thorium protactinium antimonide ThPa$_3$Sb$_5$ in No. 193; r2SCAN+rVV10; theoretical E$_{gap}$ 0.00 eV
Ac2MgSiO6 in P63mc; r2SCAN meta-GGA; average volume per atom 12.0 Å³ per atom
Ti$_3$Fe$_8$Al intermetallic in No. 156; r2SCAN meta-GGA; largest atomic magnetic moment 2.50 μB; magnetization 1.05 T; magnitude of the spin polarisation P at the Fermi energy 2 %
rubidium potassium sodium antimonide RbKNaSb in No. 216; r2SCAN+rVV10; ρ 3.33 g/cm^3; decomposition energy ΔE$_d$ (compound minus competing phases) 13 meV per atom; energy of cohesion 1.98 eV/atom
strontium cobalt ruthenium oxide Sr$_2$CoRuO$_6$ in No. 12, double counting: following, kelvin: 600; PBEsol+DMFT at 600 K, paramagnetic; paramagnetic DFT+DMFT gap 0.6 eV; maximum single-axis long-lived local moment of the paramagnetic phase from DMFT 3.6 μB; largest DMFT instantaneous on-site magnetic moment (z component) 3.69 μB
AgLaOS in No. 129; HSE06 hybrid DFT; theoretical E$_{gap}$ 2.36 eV
cesium silver nickel fluoride Cs$_2$AgNiF$_6$ in No. 139; HSE06 hybrid DFT; HSE06 band gap 1.57 eV
LiMg$_2$Mn$_2$CrO$_8$ in No. 8; r2SCAN+U (remark: the magnetic order is undecided); largest atomic magnetic moment 2.66 μB; magnetization 0.74 T; energy change from FM to the most stable non-FM ordering -0.1 meV per magnetic atom
MgMnVTe3 in P-6c2; r2SCAN meta-GGA; average volume per atom 24.7 Å³ per atom
scandium ruthenium boride ScRu$_3$B$_2$ in No. 191; r2SCAN meta-GGA; average volume per atom 12.6 Å³ per atom
hematite (Fe$_2$O$_3$); HSE06 hybrid DFT; HSE06 band gap 3.42 eV [experimental value: band gap = 2.3 eV (hematite, 298 K, n-type)]
W2NiC2 in I4/mmm; r2SCAN meta-GGA; net spin moment 0.00 μB/atom